Simulation summary

Formula; Symmetry; System; Functional; Remark; Result
amorphous In-Ga-Zn oxide (In:Ga:Zn = 2:1:1); -; "Zn atom (bonded to 4 O; 3.31 Å from the defect) at an O vacancy (charge +2; the missing O was bonded to 1 In, 2 Ga and 1 Zn; nearest metals Ga at 2.1 Å, Ga at 2.3 Å, In at 2.7 Å, Ga at 3.0 Å and Zn at 3.0 Å)"; HSE06 on r²SCAN geometries; "such values missed their lab check; a learned potential made the glass; includes a lasting rearrangement of the glass; the sign means little, as η is near 1"; electric quadrupole interaction constant C_Q(⁶⁷Zn) -16.5 MHz
reaction Ir(hfac)(CO)2* → Ir(hfac)(CO)* + CO* on Ir(211) precovered with 5.5 CH3 per nm²; -; 1.82 nm² cell, hfac: hexafluoroacetylacetonate; harmonic transition-state theory on RPBE//rev-vdW-DF2; "the saddle has no imaginary mode on a rigid slab; may be too fast, as any rise to the separated fragments isn't counted; the reactant is unbound in this method, so this means little"; "log10 k_f(200 °C) in s⁻¹ 12.6; log10 k_f(300 °C) in s⁻¹ 12.6; log10 k_f(400 °C) in s⁻¹ 12.6"
gas-phase reaction HfCp2Cl2 + cyclo[OSiH2OSiH2OSiH2] → Hf(OSiH2OSiH2OSiH2(cyclo[CHCHCHCHCH]))CpCl2; -; "second reactant: a molecular model of a siloxane ring of three Si; surface modeled: silica"; PBE0-D3(BJ)//ωB97X-D3(BJ); "not checked against measurements; another of the model's groups binds in the highest saddle, which may lie too low"; ΔH‡(298 K) relative to separated reactants on the singlet surface 137.6 kJ/mol
β-Ga2O3; C2/m; Li on Ga's site next to Zr on Ga's site, charge 0, spin 1/2, on the Ga site with 4 O at a mean 1.84 Å and the Ga site with 6 O at a mean 2.00 Å, about C1 symmetry, nucleus: Ga with 4 O at 1.83 to 1.86 Å, 3.29 Å from the atom with the most spin; HSE06; -; "⁶⁹Ga quadrupolar coupling constant C_Q 16.8 MHz; asymmetry of the EFG tensor 0.60; Voronoi atomic spin population ρ -0.002 electrons; l = 0 projected spin population in the atom's PAW sphere -0.001 electrons; p-orbital spin population in the atom's PAW sphere -0.002 electrons; atomic d spin population ρ_d (PAW sphere) 0.001 electrons"
cubic ScAl; Pm3̄m; -; RPBE on rescaled r²SCAN geometries; not checked against measurements; ballistic conductance per cross-sectional area of the bulk crystal for [100] transport at 300 K 0.379 ×10¹⁵ S/m²
bare (010) surface of NiSi (space group Pnma, b < a and b < c); -; "C atom (in C4H9S; bonded to 3 H and C) of reacted BuSH (split into C4H9S (on Si) and H (on Si)), coverage = 0.89/nm2"; r²SCAN on r²SCAN+rVV10 geometries; "the thin slab distorts; the surface is metastable, as it has a lower form; other products may be lower; the hole is probably overscreened in this small cell"; "Bader atomic charge q(C) in the core-hole final state, hole charge counted -1.09 e; Bader electrons gained by the adsorbate upon core-hole creation (overestimates the charge transfer) 0.31"
amorphous In-Ga-Zn oxide (In:Ga:Zn = 1:3:2); -; "O atom (neighbours Ga at 1.85 Å (which has 4 O), Ga at 1.90 Å (4 O), Zn at 1.92 Å (4 O); 2.28 Å from the defect) at an O vacancy (charge 0; the missing O was bonded to 1 In, 1 Ga and 2 Zn; nearest metals In at 1.5 Å, Zn at 1.8 Å, Ga at 2.0 Å, Zn at 2.5 Å and Ga at 3.6 Å)"; LAK with a full core hole on r²SCAN geometries; "such values missed their lab check; a learned potential made the glass"; "O K-edge NEXAFS onset shift referenced to the same atom without the defect -0.12 eV; centre-of-gravity shift of the O K-edge absorption spectrum with respect to the same atom in the defect-free cell -0.20 eV"
rutile (TiO₂); -; Mn(Ti) center, net magnetization 3 μB (q = 0), 4 μB (q = -1); HISS + one-dimensional multiphonon theory with HSE06 coupling; "depends on the cell's size; from an extrapolated curve; such values missed their lab check badly, and real capture can be far faster"; σ_n(T = 300 K) for direct multiphonon capture of an electron at a defect of charge 0 1.1e-18 cm²
layered hexagonal (held flat) AlN with Zn on 8.33% of the cation sites and Hf on 8.33% of the cation sites; -; clamped to the wurtzite phase's (0001) plane at +3% biaxial strain, one quasi-random Al40Zn4Hf4N48 cell; r²SCAN+rVV10; -; "effective coordination number of Al 4.0; average first-shell bond length of Al 1.902 Å; effective coordination number of Zn 4.2; average first-shell bond length of Zn 2.025 Å; effective coordination number of Hf 4.6; average first-shell bond length of Hf 2.047 Å"
SiF₂CH₃* → CH₃* + SiF₂* on the Si-terminated HfSi(210) surface (b < c < a); -; -; rev-vdW-DF2; -; "d(C–Si) at the transition state for the bond being cleaved 2.94 Å; ν‡ (magnitude of the imaginary frequency, fixed slab) 78 1/cm; net QTAIM charge on the adsorbate in the transition state -0.88 e; zero-point energy correction to the forward activation energy -0.06 eV"
wurtzite AlN; P63mc; Ta on Al's site, charge +1, spin 1/2, about Cs symmetry, nucleus: N with 3 Al at 1.91 Å and 1 Ta at 2.08 Å, 2.08 Å from the atom with the most spin; r²SCAN on HSE06 geometries; in a test radical the isotropic part was over 25% off the all-electron value; "isotropic ¹⁴N hfcc -0.37 MHz; ¹⁴N dipolar HFCC A_dip (A∥ = A_iso + 2A_dip) 2.24 MHz"
a-InGaO (In:Ga = 1:5); -; "Ga atom (bonded to 5 O; to 4 O without the defect; 3.56 Å from the defect) at interstitial H (charge -1; as H on metal; nearest metals Ga at 1.5 Å, In at 2.2 Å, Ga at 2.7 Å, Ga at 3.1 Å and Ga at 3.2 Å)"; LAK on r²SCAN geometries; "such values missed their lab check; a learned potential made the glass; usually not the lowest form at this charge"; ⁷¹Ga quadrupole coupling C_Q (eQV_zz/h) 11.4 MHz
α-Al₂O₃(0001) following HF adsorption on the bare surface to θ = 7.3 nm⁻²; -; 1.37 nm² supercell; r²SCAN+rVV10; "a rebuilt layer, which a real surface needn't reach; from a provisional projection"; "average F–Al ICOHP of added F bonded to 2 Al -4.90 eV; ICOBI-derived mean bond order of F–Al bonds formed by added F having 2 Al in the first coordination shell 0.35"
lone chromium (Cr) atom on free-standing pristine monolayer h-BN, lattice stretched 2% in both in-plane directions; -; at its adsorption site; r²SCAN+rVV10; this method missed its lab check; distance from the sheet's mid-plane 2.57 Å
Ti₃AlC–monoclinic HfO₂–Ti₃AlC junction with all three layers (001)-oriented; -; "N on O's site (1.7 Å into the monoclinic HfO2(001) from the electrode's outer plane; nearest its centre are N at 0.0 Å, Al at 1.9 Å and Hf at 2.0 Å) in a stack"; PBEsol on r²SCAN geometries; "atoms' shifts narrowly missed their lab check; one small model of the interface; atoms move off their sites; the stack's own moments are left out"; "O 1s ΔBE due to the defect (initial state, single atom, r = 3.7 Å from the defect centre) -0.05 eV; Al 2p ΔBE due to the defect (initial state, single atom, r = 3.7 Å from the defect centre) 0.06 eV; Ti 2p ΔBE due to the defect (initial state, single atom, r = 3.9 Å from the defect centre) 0.00 eV"
ZnF₂(110) surface with one added formula unit of ZnF₂; -; reaction Zn* + F* + CH3OH(g) → Zn(OCH3)* + HF(g) at the added Zn atom (originally bonded to 5 F), 1.65 nm² supercell; HSE06-D3(BJ)//r²SCAN+rVV10; not checked against measurements; reaction energy of the ligand's uptake 0.08 eV